Relaxed structures from a DFT study of interstitial Ag in GaAl7N8 (Cm)

They can include metastable forms and reference structures, such as a clean host or a free molecule. Learned potentials proposed many of the starting structures, and made any amorphous part.

A periodic cell (AgAl28Ga4N32, atomic moments summing to 0.7 μB), relaxed in r2SCAN with forces of up to 0.24 eV/Å left:
65
Lattice="-5.0094 -6.2314 -5.3961 5.0094 -6.2314 5.3961 -5.0098 -6.2314 5.3975" pbc="T T T"
Al -5.029 -7.729 -2.779
Al -7.299 -9.348 -1.95
N -4.613 -9.349 -1.98
Al -2.738 -9.395 -1.924
N -4.427 -6.219 -1.832
Al -2.538 -6.235 -1.811
Ag -0.969 -8.566 -0.498
N -1.961 -12.417 0
N -7.033 -9.356 -0.014
Ga -4.873 -9.364 -0.02
N -2.798 -9.395 -0.008
N -2.027 -6.233 0.001
N -1.901 -3.109 0.002
Al -2.667 -10.948 0.924
Al -2.527 -4.658 0.878
N 0.614 -4.651 0.872
N 0.604 -1.57 0.863
Al -7.303 -11.024 0.963
N -4.599 -11.031 0.963
N 0.808 -10.943 0.958
N -4.629 -7.674 0.965
Al -2.737 -7.747 0.964
N 0.908 -7.72 1.035
N -1.879 -13.954 2.638
N -1.891 -10.881 2.642
Al 0.02 -10.88 2.648
N -1.883 -4.74 2.635
Al -0.031 -4.737 2.62
N -6.951 -14.03 2.653
Al -4.944 -14.023 2.683
N -1.913 -7.79 2.661
Al 0.026 -7.792 2.666
N -6.892 -10.908 2.773
Al -5.023 -10.908 2.755
Al -5.023 -7.767 2.78
N -4.174 -15.618 3.459
N -4.345 -12.443 3.534
N 0.613 -9.344 3.546
Al -2.471 -12.435 3.562
N -4.397 -9.342 3.587
Al -2.499 -9.344 3.559
Al 2.504 -9.34 3.61
N -4.383 -6.202 3.561
Al -2.495 -6.237 3.574
N 0.594 -6.223 3.588
Al 2.489 -6.213 3.6
N -1.87 -12.393 5.338
N -1.884 -6.291 5.345
Ga -5.006 -18.63 5.389
Al -3.974 -15.596 5.428
Ga -4.966 -12.51 5.38
Al -0.006 -12.392 5.351
Al -5.009 -9.345 5.383
N -1.96 -9.345 5.359
Ga -0.015 -9.341 5.376
Al -0.014 -6.292 5.362
Al -2.523 -7.798 6.249
Al -2.508 -10.897 6.255
N 0.599 -10.912 6.295
N 0.626 -7.772 6.289
Al 2.512 -7.775 6.264
Al -2.23 -13.908 6.366
N -1.924 -10.897 8.067
Al 0.017 -10.886 8.082
N -1.863 -14.006 8.196

A periodic cell (AgAl28Ga4N32, atomic moments summing to 0.7 μB), relaxed in r2SCAN with forces of up to 0.18 eV/Å left:
65
Lattice="-5.0094 -6.2314 -5.3961 5.0094 -6.2314 5.3961 -5.0098 -6.2314 5.3975" pbc="T T T"
Al -5.007 -7.789 -2.687
Al -7.492 -9.435 -1.83
N -4.349 -9.278 -1.799
Al -2.5 -9.282 -1.783
N -4.408 -6.252 -1.789
Al -2.51 -6.253 -1.806
Al -2.512 -3.229 -1.782
N -6.958 -9.406 -0.035
Ga -5.016 -9.359 -0.007
N -1.884 -9.365 -0.003
Al -4.983 -6.254 0.014
N -1.971 -6.256 0
N -1.886 -3.143 -0.006
N -6.621 -12.483 0.119
N -2.182 -12.484 0.119
Ga -0.165 -12.482 0.058
Al -4.704 -12.486 0.172
N 0.631 -7.85 0.797
N 0.642 -4.653 0.79
Al -7.467 -10.972 0.877
N 0.618 -10.927 0.918
Al -2.464 -7.811 0.943
Al -2.464 -4.701 0.945
N 0.62 -1.577 0.916
N -4.357 -10.864 0.974
Al -2.502 -10.863 0.957
N -4.41 -7.781 0.962
Al -5.279 -7.904 2.648
Al 0.279 -7.937 2.611
N -1.608 -4.592 2.634
Al 0.294 -4.556 2.602
Al -5.002 -14.051 2.715
N -1.888 -14.06 2.727
N -6.891 -14.012 2.699
N -6.894 -10.957 2.697
Al -5.004 -10.921 2.715
N -1.888 -10.911 2.727
Al 0 -10.948 2.71
N -1.634 -7.891 2.65
Ag -3.467 -6.319 3.279
N -4.371 -12.486 3.533
N -4.43 -15.643 3.567
Al -2.48 -12.486 3.581
N 0.647 -9.453 3.597
N -4.432 -9.326 3.565
Al -2.483 -9.312 3.567
Al 2.638 -6.254 3.582
Al -1.326 -6.217 3.648
N 0.574 -6.249 3.592
Al -4.995 -15.634 5.366
Ga -5.035 -12.482 5.354
N -1.877 -12.485 5.383
Ga -0.009 -9.383 5.394
Al -4.997 -9.333 5.364
N -1.949 -9.329 5.361
Al -2.527 -14.066 6.187
Al -2.515 -10.903 6.192
Al -2.453 -7.764 6.278
N 0.603 -10.961 6.361
N 0.653 -7.875 6.369
Al 2.509 -7.876 6.353
N -2.166 -14.169 8.005
N -2.147 -10.805 8.009
Al -0.234 -10.86 8.061
N -0.47 -12.497 8.96

A periodic cell (AgAl28Ga4N32, charge -2, atomic moments summing to 0.6 μB), relaxed in r2SCAN with forces of up to 0.19 eV/Å left:
65
Lattice="-5.0094 -6.2314 -5.3961 5.0094 -6.2314 5.3961 -5.0098 -6.2314 5.3975" pbc="T T T"
Al -5.051 -7.771 -2.658
N -4.389 -9.33 -1.846
Al -2.503 -9.33 -1.806
N -4.475 -6.202 -1.8
Al -2.516 -6.147 -1.813
N -1.87 -6.265 -0.055
Ga -0.052 -12.4 0.005
Ga -5.063 -9.358 -0.032
N -7.005 -9.325 0.012
N -1.906 -9.339 -0.004
Al -0.003 -9.333 0.026
Al -4.996 -6.228 0.016
N -1.617 -3.08 0.146
N -4.398 -10.938 0.805
Al -2.546 -10.918 0.818
N -4.419 -7.798 0.831
Al -2.554 -7.755 0.816
Al -7.528 -10.888 0.925
N 0.582 -10.831 0.983
N 0.606 -7.842 0.993
Al -2.29 -4.722 0.961
N 0.595 -4.739 0.988
N 0.529 -1.427 1.009
N -6.713 -11.006 2.582
Al -4.844 -11.004 2.606
N -2.104 -10.981 2.616
Al -4.888 -7.667 2.627
N -2.113 -7.646 2.597
N -6.959 -13.981 2.716
Al -5.043 -14.039 2.69
N -1.917 -14.032 2.746
Al -0.195 -10.876 2.704
Al -0.181 -7.748 2.711
Al 0.033 -4.685 2.743
N -1.836 -4.636 2.786
N -4.639 -9.339 3.481
Al -2.358 -9.299 3.544
N -4.432 -15.567 3.631
Al -2.539 -15.57 3.607
N -4.37 -12.518 3.586
Al -2.516 -12.495 3.615
Al -6.621 -9.35 3.561
N 0.568 -6.278 3.597
Al 2.473 -6.281 3.595
Al -2.561 -6.153 3.598
N -4.426 -6.143 3.602
N -0.448 -9.26 3.688
Ag 1.368 -10.001 4.447
Ga -4.976 -12.496 5.402
N -1.905 -12.427 5.414
N -2.701 -9.258 5.351
Al -0.017 -6.257 5.38
N -1.933 -6.219 5.387
N 3.039 -6.239 5.373
Al -4.66 -9.312 5.459
Ga -0.46 -9.295 5.891
Al -2.508 -14 6.341
Al -2.511 -10.859 6.339
Al 2.56 -7.8 6.313
Al -2.633 -7.69 6.342
N 0.676 -7.659 6.357
N 0.89 -11.225 6.454
Al -0.053 -10.834 8.014
N -1.784 -13.942 8.053
N -1.976 -10.931 8.165

A periodic cell (AgAl28Ga4N32, charge +1), relaxed in r2SCAN with forces of up to 0.22 eV/Å left:
65
Lattice="-5.0094 -6.2314 -5.3961 5.0094 -6.2314 5.3961 -5.0098 -6.2314 5.3975" pbc="T T T"
Al -5.032 -7.734 -2.76
Al -2.718 -9.386 -1.908
Al -7.326 -9.336 -1.943
N -4.593 -9.345 -1.943
N -4.425 -6.225 -1.814
Al -2.533 -6.24 -1.804
Ag -0.876 -8.542 -0.493
N -1.958 -12.422 -0.011
N -7.039 -9.366 -0.005
Ga -4.872 -9.355 -0.012
N -2.676 -9.37 0
N -1.984 -6.251 0.007
N -1.9 -3.112 -0.005
N -4.565 -11.013 0.949
Al -2.639 -10.945 0.92
N 0.789 -7.775 0.941
Al -2.522 -4.663 0.874
N 0.621 -4.621 0.895
N 0.606 -1.573 0.881
Al -7.293 -11.053 0.977
N 0.793 -10.964 0.962
N -4.612 -7.684 0.957
Al -2.733 -7.741 0.972
Al -4.954 -14.006 2.621
N -1.893 -13.96 2.64
N -1.902 -4.719 2.644
Al -0.037 -4.718 2.64
N -6.93 -14.034 2.668
Al -5.016 -10.906 2.748
N -1.898 -10.889 2.651
Al 0.014 -10.896 2.661
N -1.913 -7.791 2.66
Al 0.01 -7.797 2.659
N -6.885 -10.917 2.774
Al -5.042 -7.766 2.766
N -4.246 -15.579 3.522
N -4.374 -12.466 3.547
N 0.615 -9.347 3.526
Al -2.485 -12.438 3.565
N -4.406 -9.337 3.585
Al -2.504 -9.344 3.56
Al 2.504 -9.343 3.601
N -4.389 -6.203 3.557
Al -2.499 -6.24 3.574
N 0.591 -6.229 3.562
Al 2.488 -6.203 3.592
N -1.878 -6.299 5.347
Al -0.004 -6.282 5.344
Ga -5.008 -18.655 5.385
Al -3.922 -15.671 5.438
Ga -4.968 -12.419 5.391
N -1.898 -12.4 5.351
Al -0.024 -12.399 5.362
Al -5.008 -9.33 5.382
N -1.956 -9.345 5.358
Ga -0.012 -9.346 5.355
Al -2.299 -13.912 6.347
Al -2.499 -10.881 6.27
N 0.604 -10.912 6.298
Al -2.52 -7.806 6.257
N 0.634 -7.772 6.261
Al 2.518 -7.775 6.253
N -1.915 -10.885 8.076
Al 0.01 -10.886 8.085
N -1.899 -14.001 8.16

A periodic cell (AgAl28Ga4N32, charge +2, atomic moments summing to 0.8 μB), relaxed in r2SCAN with forces of up to 0.12 eV/Å left:
65
Lattice="-5.0094 -6.2314 -5.3961 5.0094 -6.2314 5.3961 -5.0098 -6.2314 5.3975" pbc="T T T"
Al -5.03 -7.738 -2.751
Al -2.714 -9.404 -1.931
Al -7.36 -9.342 -1.948
N -4.573 -9.345 -1.898
N -4.424 -6.228 -1.812
Al -2.538 -6.228 -1.809
Al -2.501 -3.116 -1.799
Ag -0.884 -8.383 -0.565
N -1.948 -12.436 -0.017
N -7.07 -9.37 -0.004
Ga -5.008 -9.352 -0.007
N -2.581 -9.378 0.009
N -1.977 -6.252 0.007
N -1.894 -3.122 -0.009
N -4.515 -10.972 0.924
Al -2.601 -10.979 0.939
N 0.746 -7.782 0.937
N -4.594 -7.716 0.941
Al -2.522 -4.661 0.878
N 0.637 -4.599 0.915
N 0.616 -1.577 0.894
Al -7.35 -11.058 0.979
N 0.75 -10.955 0.952
Al -2.733 -7.723 1
Al -4.934 -14.001 2.588
N -1.895 -13.976 2.644
N -6.92 -14.041 2.682
Al -5.007 -10.897 2.736
N -1.894 -10.895 2.666
Al 0.011 -10.898 2.671
N -1.911 -7.798 2.67
Al 0.005 -7.802 2.675
N -1.899 -4.715 2.651
Al -0.035 -4.716 2.653
N -6.88 -10.919 2.754
Al -5.041 -7.775 2.762
N -4.273 -15.585 3.52
N -4.375 -12.465 3.541
N 0.621 -9.352 3.525
Al -2.48 -12.448 3.571
Al -2.505 -9.35 3.573
N -4.405 -9.339 3.587
N -4.383 -6.214 3.553
Al -2.493 -6.24 3.582
N 0.594 -6.229 3.558
Al 2.49 -6.216 3.589
Al 0.009 -6.27 5.337
Al -3.964 -15.672 5.423
Ga -4.947 -12.367 5.402
N -1.903 -12.415 5.361
Al -0.023 -12.408 5.362
Ga -0.004 -9.35 5.352
Al -5.003 -9.325 5.384
N -1.946 -9.346 5.365
N -1.87 -6.29 5.362
N 0.646 -7.764 6.244
Al 2.529 -7.786 6.247
Al -2.484 -10.881 6.275
N 0.605 -10.921 6.296
Al -2.512 -7.811 6.256
Al -2.341 -13.915 6.35
N -1.901 -14.008 8.145
N -1.908 -10.894 8.085
Al 0.01 -10.902 8.08
Ga 0.004 -12.442 10.776

A periodic cell (AgAl28Ga4N32, charge +3, atomic moments summing to 1.6 μB), relaxed in r2SCAN with forces of up to 0.12 eV/Å left:
65
Lattice="-5.0094 -6.2314 -5.3961 5.0094 -6.2314 5.3961 -5.0098 -6.2314 5.3975" pbc="T T T"
Al -5.039 -7.81 -2.678
N -4.42 -9.356 -1.838
Al -2.534 -9.357 -1.762
Al -2.589 -6.266 -1.78
N -4.463 -6.249 -1.765
Ag -0.871 -4.272 -0.611
Ga -0.033 -12.49 0.026
N -6.906 -12.419 0.019
N -6.976 -9.36 0.015
Ga -5.036 -9.352 -0.014
Al -0.021 -9.397 0.027
N -1.919 -9.345 0.028
N -1.995 -6.193 0.044
Al -7.547 -10.892 0.895
N -4.383 -10.943 0.86
Al -2.504 -10.92 0.883
N 0.592 -10.905 0.948
N -4.426 -7.781 0.948
Al -2.546 -7.822 0.932
N 0.614 -7.911 0.978
N 0.671 -4.695 0.958
N 0.703 -1.51 1.001
Al -2.772 -4.727 1.055
Al -4.938 -10.964 2.579
N -1.928 -14.05 2.707
N -1.937 -10.96 2.686
Al -0.056 -10.968 2.694
N -6.936 -10.893 2.746
Al -5.049 -7.786 2.729
N -1.949 -7.771 2.706
Al -0.072 -7.774 2.708
N -1.952 -4.681 2.717
Al -0.048 -4.675 2.729
Al -5.034 -14.055 2.761
N -6.91 -14.019 2.788
Al -2.38 -9.378 3.509
Al 2.269 -9.287 3.52
N -4.44 -15.603 3.63
Al -2.538 -15.59 3.619
N -4.4 -12.483 3.574
Al -2.501 -12.501 3.603
N -4.359 -9.366 3.586
N 0.412 -9.367 3.555
N -4.421 -6.257 3.599
N 0.555 -6.25 3.584
Al 2.452 -6.256 3.626
Al -2.533 -6.232 3.635
Ga -4.922 -12.646 5.44
N -1.946 -12.526 5.402
Al -0.06 -12.527 5.407
Ga -0.039 -9.352 5.43
N -2.116 -9.337 5.431
N 2.492 -9.347 5.431
N 3.03 -6.266 5.414
Al -0.015 -6.217 5.368
Al -4.029 -9.248 5.484
Al -2.504 -14.066 6.324
N 0.488 -7.747 6.35
Al -2.364 -11.016 6.372
N 0.382 -10.982 6.375
Al 2.405 -7.738 6.364
Al -2.389 -7.649 6.415
N -1.94 -14.038 8.126
N -1.952 -10.927 8.17
Al -0.071 -10.931 8.196

A periodic cell (AgAl28Ga4N32, charge +1), relaxed in r2SCAN with forces of up to 0.19 eV/Å left:
65
Lattice="-5.0094 -6.2314 -5.3961 5.0094 -6.2314 5.3961 -5.0098 -6.2314 5.3975" pbc="T T T"
Al -5.022 -7.795 -2.702
Al -2.469 -9.354 -1.793
N -4.387 -9.342 -1.833
N -4.424 -6.281 -1.771
Al -2.556 -6.282 -1.763
N -7.18 -9.273 -0.064
Ga -5.24 -9.264 -0.123
N -1.73 -9.309 -0.04
N -1.948 -6.217 0.006
Ga -0.003 -6.206 0.003
N -1.907 -3.102 0.02
Al -0.01 -3.138 0.018
Al -1.392 -10.993 0.835
N -5.259 -10.959 0.903
Al -7.298 -10.924 0.892
N 0.52 -10.895 0.895
N -4.406 -7.78 0.886
Al -2.45 -7.768 0.883
N 0.615 -7.755 0.948
Al -2.506 -4.658 0.897
N 0.614 -4.642 0.929
N 0.629 -1.653 0.947
Ag -3.406 -10.149 1.333
N -6.908 -14.012 2.705
Al -5.014 -13.984 2.671
N -1.904 -13.997 2.68
N -1.737 -10.902 2.74
Al -5.025 -7.805 2.669
N -1.891 -7.802 2.684
Al 0 -7.767 2.708
N -1.887 -4.661 2.689
Al 0.01 -4.669 2.704
N -7.126 -10.91 2.804
Al -5.247 -10.944 2.801
Al 0.206 -10.892 2.809
N -4.422 -15.56 3.505
Al -2.55 -15.558 3.504
N -4.371 -6.239 3.455
Al -2.499 -6.238 3.524
N -4.398 -12.435 3.553
Al -2.478 -12.441 3.584
N -4.439 -9.367 3.602
Al -2.46 -9.341 3.636
N 0.626 -9.28 3.595
Al 2.491 -9.291 3.639
N 0.591 -6.217 3.617
Al 2.505 -6.222 3.603
Al -4.784 -15.473 5.327
Ga -4.794 -6.389 5.284
N -2.066 -6.33 5.333
N 3.206 -6.29 5.341
Al -0.01 -12.456 5.404
N -1.907 -12.447 5.396
N -1.941 -9.366 5.42
Ga 0.002 -9.331 5.418
Al -0.134 -6.281 5.352
Al -2.532 -13.958 6.315
Al -2.51 -10.913 6.309
N 0.614 -10.931 6.299
Al -2.515 -7.839 6.323
Al 2.517 -7.755 6.285
N 0.615 -7.713 6.297
N -1.902 -14.013 8.087
N -1.907 -10.909 8.098
Al -0.016 -10.9 8.063

A periodic cell (AgAl28Ga4N32, atomic moments summing to 0.7 μB), relaxed in r2SCAN with forces of up to 0.17 eV/Å left:
65
Lattice="-5.0094 -6.2314 -5.3961 5.0094 -6.2314 5.3961 -5.0098 -6.2314 5.3975" pbc="T T T"
Al -5.022 -7.795 -2.673
N -4.4 -9.383 -1.858
Al -2.484 -9.39 -1.816
N -4.43 -6.221 -1.824
Al -2.531 -6.213 -1.808
Ga -5.039 -9.352 -0.028
N -1.915 -9.359 -0.022
N -6.983 -9.332 -0.011
Al -0.019 -9.319 -0.003
N -1.948 -6.214 -0.014
Ga -0.001 -6.213 0.008
N -1.893 -3.093 -0.007
Al -0.004 -3.126 0.013
Ga -9.817 -12.446 0.142
N -7.159 -12.442 0.142
Al -5.277 -12.399 0.114
N -1.743 -12.413 0.096
Al -2.533 -7.795 0.804
N -4.378 -7.748 0.8
Al -2.53 -4.639 0.824
N -4.433 -10.93 0.933
Al -2.503 -10.903 0.9
N 0.581 -7.803 0.937
Al -7.564 -10.823 0.969
N 0.603 -10.783 0.964
N 0.602 -4.642 0.964
N 0.606 -1.646 0.967
Al -4.753 -7.889 2.612
N -2.143 -7.871 2.631
Al -0.244 -7.815 2.623
N -2.12 -4.543 2.629
N -6.932 -14.014 2.738
Al -5.041 -13.982 2.728
N -1.904 -13.988 2.711
N -6.924 -10.882 2.733
Al -5.031 -10.9 2.724
N -1.919 -10.905 2.707
Al -0.032 -10.89 2.712
Al -0.179 -4.616 2.671
N 0.568 -9.311 3.531
N -4.487 -6.206 3.548
N -4.413 -15.49 3.628
Al -2.548 -15.495 3.607
N -4.4 -12.444 3.57
Al -2.51 -12.447 3.599
N -4.402 -9.402 3.641
Al -2.544 -9.402 3.618
Al 2.55 -9.277 3.58
Al -2.34 -6.197 3.595
N -0.389 -6.17 3.603
Ag 1.511 -6.912 4.029
N -1.927 -12.447 5.397
Al -0.024 -12.447 5.362
N -1.979 -9.338 5.403
Ga -0.04 -9.314 5.375
N 0.618 -10.913 6.216
Al -2.498 -13.996 6.325
Al -2.497 -10.91 6.341
Al 2.542 -7.758 6.302
N 0.563 -7.714 6.335
Al -2.546 -7.83 6.366
N -1.621 -14.111 7.974
N -1.697 -10.813 8.036
Al 0.215 -10.763 8.013
Al -1.458 -12.423 8.929

A periodic cell (AgAl28Ga4N32, atomic moments summing to 0.7 μB), relaxed in r2SCAN with forces of up to 0.14 eV/Å left:
65
Lattice="-5.0094 -6.2314 -5.3961 5.0094 -6.2314 5.3961 -5.0098 -6.2314 5.3975" pbc="T T T"
Al -5.02 -7.802 -2.716
Al -7.501 -9.402 -1.844
N -4.367 -9.29 -1.812
Al -2.506 -9.313 -1.76
N -4.45 -6.253 -1.796
Al -2.467 -6.242 -1.805
Al -2.433 -3.143 -1.795
N -1.721 -6.337 -0.05
N -1.603 -2.986 -0.074
N -6.964 -9.39 -0.028
Ga -5.021 -9.358 -0.004
N -1.9 -9.355 0.016
Ag -3.497 -4.679 0.057
N -4.389 -10.952 0.876
Al -7.515 -10.931 0.875
Al -2.502 -10.919 0.877
N 0.617 -10.895 0.903
N 0.623 -7.909 0.933
Al -2.484 -7.771 0.876
N -4.406 -7.743 0.88
Al -1.445 -4.652 0.927
N 0.537 -4.664 0.913
N 0.648 -1.52 0.947
Al -5.012 -10.919 2.641
Al -5.003 -14.067 2.66
N -1.902 -14.076 2.659
N -6.893 -14.037 2.684
N -6.899 -10.928 2.652
N -1.889 -10.924 2.672
Al 0.003 -10.921 2.674
Al -5.002 -7.775 2.659
N -1.901 -7.781 2.666
Al -0.013 -7.809 2.676
N -1.693 -4.688 2.772
Al 0.226 -4.689 2.829
N -4.374 -12.486 3.437
Al -2.513 -12.509 3.489
N -4.388 -9.355 3.47
N 0.597 -9.352 3.542
Al -2.525 -9.348 3.484
N -4.384 -6.219 3.533
N -4.423 -15.625 3.571
N 0.61 -6.319 3.618
Al 2.479 -6.308 3.63
Al -2.464 -6.215 3.559
Ga -4.781 -12.599 5.293
N -2.134 -12.605 5.308
N -2.2 -9.28 5.322
Al -4.719 -9.247 5.306
Ga -0.243 -9.248 5.349
Al -5.014 -15.617 5.386
Al -0.252 -12.583 5.361
Al 0.004 -6.251 5.39
N 3.053 -6.256 5.407
N -1.892 -6.237 5.376
Ga 4.994 -6.235 5.381
Al -2.537 -14.12 6.304
N -0.385 -10.974 6.343
Al -2.332 -10.945 6.305
Al 2.536 -7.853 6.264
N 0.606 -7.796 6.28
Al -2.519 -7.729 6.311
N -1.887 -14.036 8.069
Al -0.166 -10.928 8.147
N -2.106 -10.93 8.229

A periodic cell (AgAl28Ga4N32, atomic moments summing to 0.7 μB), relaxed in r2SCAN with forces of up to 0.22 eV/Å left:
65
Lattice="-5.0094 -6.2314 -5.3961 5.0094 -6.2314 5.3961 -5.0098 -6.2314 5.3975" pbc="T T T"
Al -4.949 -7.821 -2.719
Al -7.526 -9.379 -1.805
N -4.375 -9.379 -1.816
Al -2.489 -9.379 -1.77
N -4.403 -6.259 -1.805
Al -2.508 -6.237 -1.797
Al -5.028 -12.415 -0.034
N -6.964 -9.378 -0.013
Ga -5.017 -9.377 0.002
N -1.893 -9.378 0.02
Al -5.028 -6.34 -0.033
N -1.974 -6.239 0.003
N -4.389 -10.951 0.916
Al -7.523 -10.926 0.885
Al -2.505 -10.939 0.881
N 0.613 -10.916 0.88
N -4.389 -7.804 0.917
Al -2.505 -7.818 0.881
N 0.612 -7.84 0.879
Al -2.753 -4.791 0.9
Ag -0.972 -3.148 0.891
N 0.882 -4.804 0.964
N 0.883 -1.49 0.965
N -1.877 -11.001 2.647
Al -0.011 -10.988 2.633
N -1.878 -7.757 2.647
Al -0.012 -7.768 2.632
N -1.935 -14.049 2.672
N -6.911 -10.915 2.691
Al -4.986 -10.908 2.705
Al -4.987 -7.849 2.706
N -1.936 -4.708 2.672
Al 0.06 -4.705 2.677
N -6.885 -14.042 2.791
Al -5.025 -14.03 2.78
Al -2.304 -9.379 3.433
N 0.433 -9.378 3.407
N -4.215 -9.378 3.486
Al 2.367 -9.379 3.518
N -4.409 -15.609 3.598
N -4.387 -12.464 3.568
Al -2.5 -12.499 3.587
N -4.388 -6.293 3.569
Al -2.501 -6.259 3.588
N 0.606 -6.266 3.59
Al 2.502 -6.288 3.598
N -1.874 -12.57 5.349
Al -3.982 -9.378 5.329
N 2.183 -9.378 5.333
N -1.873 -6.186 5.349
Al -5.003 -15.61 5.401
Ga -5.002 -12.445 5.4
N -2.028 -9.378 5.368
Ga 0.131 -9.377 5.351
Ga -5.002 -6.311 5.402
N 3.036 -6.286 5.398
Al -2.514 -14.062 6.28
Al 2.257 -7.734 6.295
N 0.372 -11.06 6.364
Al -2.249 -11.049 6.358
Al -2.249 -7.707 6.359
N 0.373 -7.695 6.363
N -1.902 -14.073 8.087
Al -0.016 -10.958 8.177
N -1.876 -10.946 8.187

A periodic cell (AgAl56Ga8N64, charge +1), relaxed in r2SCAN with forces of up to 0.11 eV/Å left:
129
Lattice="-10.0192 -6.2314 0.0014 10.0192 -6.2314 -0.0014 -0.0004 -6.2314 10.7936" pbc="T T T"
N -1.918 -9.347 0.007
Al 0.002 -9.347 0.007
N 3.058 -9.347 -0.001
N -1.972 -6.229 0.014
Ga -0.005 -6.226 0.012
N 8.047 -6.233 0.012
Ga 10.014 -6.236 0.011
Al -2.509 -10.895 0.911
N 0.608 -10.874 0.93
Al 2.516 -10.886 0.908
N -4.43 -7.766 0.923
Al -2.509 -7.799 0.911
N 0.608 -7.819 0.929
Al 2.517 -7.807 0.907
Al 7.308 -7.706 0.912
Al -2.711 -4.756 0.913
N 5.589 -4.697 0.921
Al -7.372 -7.68 0.987
N 5.468 -7.69 0.972
N -4.552 -4.772 0.973
Al 2.647 -4.782 0.986
N 0.768 -4.697 0.964
Ag -0.875 -3.114 0.994
N 0.768 -1.533 0.964
Al -4.97 -10.91 2.736
N -1.909 -10.902 2.703
Al -0.003 -10.897 2.706
N 3.069 -10.907 2.725
Al 4.955 -10.914 2.741
Al -4.97 -7.785 2.737
N -1.909 -7.792 2.703
Al -0.003 -7.797 2.706
N 3.069 -7.787 2.725
Al 4.955 -7.78 2.741
N 8.114 -7.782 2.699
N -1.905 -4.681 2.7
Al 0.047 -13.982 2.764
N -6.863 -7.778 2.755
Al 0.046 -4.712 2.763
N 3.157 -4.684 2.754
Al -2.488 -12.456 3.616
Al 2.496 -12.452 3.623
N 0.597 -12.441 3.627
Al -7.471 -9.347 3.629
N -4.401 -9.347 3.615
Al -2.502 -9.347 3.608
N 0.602 -9.347 3.573
Al 2.49 -9.347 3.615
N 5.585 -9.347 3.599
Al 7.484 -9.347 3.608
N 0.597 -6.252 3.627
N -4.378 -6.223 3.578
Al -2.488 -6.238 3.616
Al 2.496 -6.242 3.623
N 5.641 -6.24 3.576
N 0.649 -3.116 3.582
Ga -0.003 -15.578 5.418
Ga -5.008 -12.459 5.405
N -1.898 -12.457 5.409
Al 0 -12.454 5.422
N 3.058 -12.47 5.403
Ga 5.011 -12.465 5.404
N -6.907 -9.347 5.421
Al -5 -9.346 5.415
N -1.957 -9.347 5.407
Ga -0.007 -9.346 5.412
N 3.106 -9.347 5.408
Al 5.016 -9.346 5.404
N 8.068 -9.347 5.396
N -1.898 -6.237 5.41
Al 0 -6.239 5.422
N 3.058 -6.224 5.402
Al -2.489 -14.015 6.304
N 0.605 -13.984 6.33
Al 2.496 -14.024 6.309
Al -7.523 -10.901 6.31
N -4.395 -10.879 6.322
Al -2.503 -10.906 6.312
N 0.62 -10.936 6.329
Al 2.51 -10.914 6.286
N 5.643 -10.871 6.308
Al 7.53 -10.91 6.303
N -4.395 -7.814 6.322
Al -2.503 -7.787 6.312
N 0.621 -7.757 6.329
Al 2.511 -7.779 6.286
N 5.643 -7.821 6.308
N 0.605 -4.709 6.33
Al 0 -17.139 8.111
Al -4.962 -13.994 8.078
N -1.905 -14.012 8.107
Al 0 -14.017 8.111
N 3.076 -14.014 8.095
Al 4.965 -14.013 8.078
N -6.943 -10.912 8.096
Al -5.054 -10.912 8.08
N -1.891 -10.889 8.107
Al 0.005 -10.896 8.102
N 3.168 -10.946 8.059
Al 5.057 -10.932 8.077
N 8.114 -10.913 8.106
N -1.891 -7.805 8.107
Al 0.005 -7.798 8.103
N 3.169 -7.748 8.06
Al 2.665 -9.347 8.802
N -4.502 -9.347 8.879
Al -2.609 -9.347 8.941
N 0.753 -9.347 8.894
Al -2.486 -15.578 8.995
N 0.584 -15.578 9.003
Al 2.501 -15.579 9
Al -7.515 -12.461 8.985
Al 2.504 -12.465 8.984
N 5.612 -12.478 8.994
Al 7.514 -12.48 8.993
N -4.408 -12.447 8.996
Al -2.505 -12.445 8.994
N 0.611 -12.448 8.97
N 5.612 -9.347 8.951
N 0.611 -6.246 8.971
Al 1.052 -9.348 10.679
Ga -4.99 -15.578 10.784
Al -5.037 -12.472 10.773
N 3.104 -12.481 10.771
Al 4.982 -12.453 10.771
N -6.915 -12.444 10.773
Ga -4.946 -9.347 10.784
N -2.62 -9.348 10.759
N 2.964 -9.347 10.769
